Calculated properties

Within DFT (r2SCAN), a tetragonal Zr-In compound ZrIn2(001) slab in I4_1/amd (13.6 Å film) is found to have a density of states within about 0.2 eV of the Fermi level of 0.368 states/eV per atom.
Within DFT (PBEsol), an orthorhombic TiSiGe(010) slab in Fdd2 (10.8 Å film) is found to have a density of states within about 0.2 eV of the Fermi level of 0.681 states/eV per atom.